According to DFT-r2SCAN, Ag2BeGeTe4 (I-4) has a volume of 28.7 Å³/atom.
At the r²SCAN+rVV10 level, a Cu2BeSnTe4(101) slab (I-4) shows a surface energy of 0.55 J/m2.
According to r²SCAN+rVV10, CsGaSe2-mC64 has a calculated band gap of 2.40 eV.
At the DFT-r2SCAN level, W29Si40Bi8As2 (P4/mmm) shows a magnetic moment of 0.00 μB/atom.
According to DFT-r2SCAN, Ir2PtInSn2 (Amm2) has a magnetic moment of 0.00 μB/atom.
According to DFT-r2SCAN, an ordered K0.25Na0.75TaSi2O7(100) slab (P1) has a surface energy of 0.65 J/m2.
According to DFT-r2SCAN, ScNb2O2N3 (Cmcm) has a formation energy of -2.09 eV/atom.
According to Boltzmann equation in the hybrid HSE06, Ag2CuSbS4 (I-42m) (temperature: 300) has a mean lattice thermal conductivity at 300 K by the Boltzmann equation in HSE06 of 1.07 W/(m K), a lattice thermal conductivity in its worst direction at 300 K by the Boltzmann equation in HSE06 of 0.96 W/(m K), a ratio of the best direction's lattice thermal conductivity to the worst's at 300 K by the Boltzmann equation in HSE06 of 1.16, a mean width of the phonons, as a share of their frequency, at 300 K by the Boltzmann equation in HSE06 of 5.30 % and a share of the lattice thermal conductivity that is tunnelling between modes at 300 K by the Boltzmann equation in HSE06 of 13.00 %.
At the G₀W₀@r²SCAN (with r²SCAN's spin-orbit coupling added) level, AlGeO3 (P-3) shows a calculated least direct gap by G0W0 with spin-orbit coupling of 5.87 eV and a calculated excess of the least direct gap over the band gap by G0W0 with spin-orbit coupling of 0.06 eV.
At the r²SCAN+rVV10 level, W2TeS3 (Pm) (temperature: 300) shows a lattice thermal conductivity in its best direction at 300 K by the Boltzmann equation in r2SCAN of 58.77 W/(m K), a mean lattice thermal conductivity with one isotope of each element at 300 K by the Boltzmann equation in r2SCAN of 37.62 W/(m K), a share of the heat-carrying phonons' scattering that is by four-phonon collisions at 300 K by the Boltzmann equation in r2SCAN of 2.7 %, a free path beyond which half of the heat is carried at 300 K by the Boltzmann equation in r2SCAN of 162.5 nm, a lattice thermal conductivity along a at 300 K by the Boltzmann equation in r2SCAN of 43.03 W/(m K) and a lattice thermal conductivity along b at 300 K by the Boltzmann equation in r2SCAN of 58.77 W/(m K).
At the DFT-r2SCAN level, Fe3GeTe2 (P63/mmc) shows a density of 6.76 g/cm³, an energy above competing phases of 33 meV/atom, a cohesive energy of 3.81 eV/atom and a states at Fermi level of 0.42 per eV per atom. Experimentally, it has a density of 7.3 g/cm³ (hexagonal, calculated from X-ray cell).
At the DFT-r2SCAN level, ZnSnTeO6 (P42nm) (temperature: 300) shows a lattice thermal conductivity along c at 300 K by the Boltzmann equation in r2SCAN of 14.69 W/(m K).